crystal, symmetry, system, theory, remark, result
In2CS, P3m1, +2% biaxial strain in the (0001) plane, PBEsol+D3(BJ), -, energy relative to the unstrained structure 9.039 meV/atom; mean in-plane stress (negative in compression) 3.485 GPa
trigonal BaCaSb4O12, "P-31m, no. 162", (0001) plane strained biaxially by +1.6%, MACE-MPA-0+D3(BJ) (machine-learned potential), -, energy relative to the unstrained structure 6.692 meV/atom; mean in-plane stress (negative in compression) 4.499 GPa
FePtNi2, Pmm2, -1.5% biaxial strain in the (001) plane, EAM (force field), -, energy relative to the unstrained structure 2.214 meV/atom; mean in-plane stress (negative in compression) -2.159 GPa
rhombohedral CsK3Cl4, "R-3m, no. 166", -1.6% strain applied along the [11-20] axis, SevenNet-l3i5+D3(BJ) (machine-learned potential), -, "energy relative to the unstrained structure 0.458 meV/atom; uniaxial stress (+ tensile, − compressive) -0.275 GPa"
ScInAl2N4, I-4, -2% biaxial strain in the (001) plane, PET-OMAD-S (machine-learned potential), -, energy relative to the unstrained structure 5.838 meV/atom; mean in-plane stress (negative in compression) -3.831 GPa
B2 AlNi, "Pm-3m, no. 221", (111) plane strained biaxially by +1.5%, PET-MAD-S 1.6 (machine-learned potential), -, energy relative to the unstrained structure 5.524 meV/atom; mean in-plane stress (negative in compression) 4.913 GPa
tetragonal Fe8Co7Ni, "P4/mmm, no. 123", (001) plane strained biaxially by -1%, PET-OMat-S (machine-learned potential), -, energy relative to the unstrained structure 0.811 meV/atom; mean in-plane stress (negative in compression) -1.089 GPa
Ni3Fe, R-3m, +2% biaxial strain in the (0001) plane, SevenNet-0 (machine-learned potential), -, energy relative to the unstrained structure 5.654 meV/atom; mean in-plane stress (negative in compression) 4.121 GPa
hexagonal HfSiC2, "P6_3mc, no. 186", (0001) plane strained biaxially by +1.6%, PBE, -, energy relative to the unstrained structure 5.962 meV/atom; mean in-plane stress (negative in compression) 4.851 GPa
GaAlN2, P3m1, "+3% biaxial strain in the (0001) plane, other dimensions held", PET-OMat-S (machine-learned potential), -, energy relative to the unstrained structure 27.12 meV/atom; mean in-plane stress (negative in compression) 12.13 GPa
trigonal Te, P3221, +0.5% uniaxial strain along [1-100], SevenNet-0+D3(BJ) (machine-learned potential), doubtful: this method may have relaxed the cell to another structure than the given one, "energy relative to the unstrained structure 0.016 meV/atom; uniaxial stress (+ tensile, − compressive) 0.043 GPa"
B2 MnAu, "Pm-3m, no. 221", (111) plane strained biaxially by +3%, SevenNet-l3i5 (machine-learned potential), -, energy relative to the unstrained structure 17.87 meV/atom; mean in-plane stress (negative in compression) 5.640 GPa
rhombohedral MgCdTi2O6, "R3, no. 146", -1.2% strain applied along the [1-100] axis, SevenNet-l3i5 (machine-learned potential), -, "energy relative to the unstrained structure 0.992 meV/atom; uniaxial stress (+ tensile, − compressive) -2.333 GPa"
WSSe, -, "ultrathin sheet, biaxial strain ε_∥ = +1.6%", CHGNet 0.3.0 (machine-learned potential), -, energy relative to the unstrained structure 6.118 meV/atom; average in-plane stress (tensile positive) 1.958 N/m
Cd4SSe2Te, Pm, +1.5% biaxial strain in the (010) plane, PBEsol, -, energy relative to the unstrained structure 2.803 meV/atom; mean in-plane stress (negative in compression) 1.071 GPa
orthorhombic La-123 (Ba2LaCu3O7), "Pmmm, no. 47", (001) plane strained biaxially by +1%, PET-MAD-S 1.6 (machine-learned potential), -, energy relative to the unstrained structure 2.230 meV/atom; mean in-plane stress (negative in compression) 2.580 GPa